[Hf(C₂H₅O₇P₂)(OH)(H₂O)₃] species in an aqueous medium, pentagonal bipyramidal, singlet, ligand bound by 3 phosphoryl O, protonated at alcohol O and phosphoryl O; ligand, in any protonation state: 1-hydroxyethane-1,1-diphosphonate by B3LYP-D4/C-PCM with 12 explicit outer waters => Hf–O(ligand phosphoryl) bond distance (mean) 2.179 Å, mean Hf–OH bond distance 2.038 Å, average Hf–OH₂ bond length 2.218 Å, number of hydrogen bonds accepted from the solute by outer-shell water molecules 6, number of HOH···solute hydrogen bonds from the outer waters 7
clean ZrN(100) with adsorbed HfCl₄, 0.73 intact molecules per nm² by r2SCAN+rVV10 => shortest Cl-Zr bond length between adsorbate and surface 2.67 Å, shortest Hf-N bond length between adsorbate and surface 2.07 Å, largest Δd(Hf-Cl) on adsorption 0.183 Å